Simulation summary

HSE06 gives TiSrBaS4 (space group P21/m) a calculated min. direct gap of 3.15 eV and a calculated band gap with SOC of 3.13 eV.
r2SCAN+U gives Co3NiMgO8 (space group R-3m) a calculated min. direct gap of 1.19 eV.
HSE06 predicts that Tl2AgUS4 (space group P2/m) has a calculated min. direct gap of 0.89 eV.
HSE06 predicts that HgYTlF6 (space group P312) has a calculated min. direct gap of 4.42 eV, a calculated band gap with SOC of 4.25 eV and a calculated Eg^dir (with SOC) of 4.40 eV.
HSE06 gives Fe2TlS2 (space group Cmcm) a calculated min. direct gap of 1.30 eV and a calculated band gap with SOC of 1.23 eV.
HSE06 gives UPtRb2O6 (space group Fm-3m) a calculated min. direct gap of 2.79 eV, a calculated band gap with SOC of 2.54 eV and a calculated Eg^dir (with SOC) of 2.54 eV.
HSE06 gives NaPbB5O9 (space group P21/c) a calculated min. direct gap of 5.95 eV, a calculated band gap with SOC of 5.52 eV and a calculated Eg^dir (with SOC) of 5.55 eV.
HSE06 predicts that EuNpO3 (space group Pnma) has a calculated min. direct gap of 1.61 eV.
HSE06 predicts that Ga2CuKCl8 (space group P-3) has a calculated min. direct gap of 3.64 eV and a calculated band gap with SOC of 3.60 eV.
GW (G0W0@r2SCAN) gives Y2Ge2O7 (space group P43212) a calculated min. direct gap of 6.71 eV, a spectral weight of the quasiparticle peak at the VBM of 0.78, a spectral weight of the quasiparticle peak at the CBM of 0.84, a calculated band gap with SOC of 6.70 eV and a calculated Eg^dir (with SOC) of 6.70 eV.
HSE06 gives ScBaSe2F (space group P4/mmm) a calculated min. direct gap of 2.09 eV and a calculated band gap with SOC of 1.80 eV.
HSE06 predicts that MnLa3O6 (space group Cmc21) has a calculated min. direct gap of 2.27 eV.
HSE06 gives Sr2NaRbBr6 (space group R3) a calculated min. direct gap of 5.67 eV, a calculated band gap with SOC of 5.52 eV and a calculated Eg^dir (with SOC) of 5.52 eV.
HSE06 predicts that RbPdHBr6 (space group P-1) has a calculated min. direct gap of 1.49 eV and a calculated band gap with SOC of 1.36 eV.
HSE06 predicts that RbCsCN2 (space group Cm) has a calculated min. direct gap of 4.03 eV and a calculated band gap with SOC of 3.94 eV.
r2SCAN+U gives CoMn2Ti3(PO4)6 (space group P1) a calculated min. direct gap of 1.79 eV.
r2SCAN gives PuCa3Na2S6 (space group C2/m) a calculated min. direct gap of 0.90 eV and a calculated band gap with SOC of 0.69 eV.
HSE06 predicts that RhMnRbCl6 (space group P312) has a calculated min. direct gap of 3.28 eV.
r2SCAN+U predicts that SrTiF5 (space group P21/c) has a calculated min. direct gap of 2.01 eV.
HSE06 predicts that Ra3Li4As4 (space group Immm) has a calculated min. direct gap of 0.73 eV, a calculated band gap with SOC of 0.65 eV and a calculated Eg^dir (with SOC) of 0.67 eV.
HSE06 gives Ag2NpO4 (space group C2/m) a calculated min. direct gap of 2.53 eV.
HSE06 predicts that Ti6Sr2O13 (space group C2/m) has a calculated min. direct gap of 1.46 eV.
HSE06 gives C4H7Al3FN2O12P3 (space group P-1) a calculated min. direct gap of 6.14 eV and a calculated band gap with SOC of 6.14 eV.
HSE06 gives Pd3MnO8 (space group R-3m) a calculated min. direct gap of 3.12 eV.
HSE06 gives SrCs2GeCl6 (space group Fm-3m) a calculated min. direct gap of 4.66 eV and a calculated band gap with SOC of 4.64 eV.
HSE06 predicts that Pu2CdBa3O9 (space group P-3m1) has a calculated min. direct gap of 3.06 eV.
HSE06 gives ZnCuAgSiTe4 (space group I-4) a calculated min. direct gap of 0.99 eV, a calculated band gap with SOC of 0.75 eV and a calculated Eg^dir (with SOC) of 0.75 eV.
HSE06 predicts that C4H16Cl2N2O10 (space group P21/c) has a calculated min. direct gap of 7.86 eV and a calculated band gap with SOC of 7.86 eV.
HSE06 predicts that Li2GeVO5 (space group P4/nmm) has a calculated min. direct gap of 3.82 eV.
HSE06 predicts that CaNiPtO4 (space group Imma) has a calculated min. direct gap of 2.69 eV and a calculated band gap with SOC of 2.69 eV.
HSE06 predicts that Na2FrPS4 (space group I-42m) has a calculated min. direct gap of 3.82 eV, a calculated band gap with SOC of 3.71 eV and a calculated Eg^dir (with SOC) of 3.81 eV.
HSE06 predicts that RuInI6 (space group C2) has a calculated min. direct gap of 1.39 eV.